Y2Ni4PdGa3 in P-4m2 was studied in r2SCAN, where its volume-specific absorption cross-section σ_abs/V of a small sphere in H₂O (400–700 nm) equals 19 μm²/μm³ and its volume-specific absorption cross-section σ_abs/V of a small sphere in H₂O (700–1350 nm) equals 5.4 μm²/μm³.
LaZrCu10 in Pmmm was studied in r2SCAN, where its ħω_p (intraband, unscreened) equals 4.25 eV, its lowest bare plasma energy over all polarisations equals 3.52 eV, its lowest plasmon frequency equals 11.87 eV, its −ε1/ε2 at 633 nm equals 0.39, its solar absorptivity of the opaque material equals 34 % and its VLT (10 nm film) equals 33 %.